Simulation summary

According to BLYP, rhombohedral H4MnAs3NS6 in R3 (+2.25% biaxial strain in the (0001) plane) has a max. atomic spin moment ms of 4.469 Bohr magnetons.
According to r²SCAN, rhombohedral BiKCl6 in R-3m has a ΔHf of -1.03 eV atom⁻¹.